First-principles data

* O8Sn3Zr [Immm, #71]: HSE06 (remark: doubtful: it includes the strain energy of another functional's geometry) energy of mixing from SnO2 and ZrO2 in the P42/mnm structure 20.34 meV/atom
* ZrSnO4 [I41md]: LDA energy of mixing from SnO2 and ZrO2 in the P42/mnm structure 40.41 meV/atom